Computed values

According to GFN1-xTB (tight binding), PbTe in P6₃/mmc has a lowest zone-center optical phonon frequency (negative if imaginary) of 58.21 1/cm.